Computed values

formula, symmetry, system, functional, calculated band gap E_g [eV]
KScZr2O6, Imm2, -, PBEsol, 3.68
Ti2SiO6, P-31m, -, HSE06, 2.79
Na2CaCl4, C2/m, -, DD-RSH-CAM, 8.83
Ti3WZn2, P4/mmm, -, r2SCAN+D3(BJ)-ATM, 0.00
CsRb5Au2Br4, C2/m, -, HISS+SOC, 3.67
In6AsP3Sb2, P1, -, HSE12s, 0.52
ZrIr2Pd, P4/mmm, on the lattice of ZrIr2Ni, HSE06, 0.00
calcium monoaluminate (CaAl2O4), P21/m, +2.4% uniaxial strain parallel to [100], HSE06, 6.84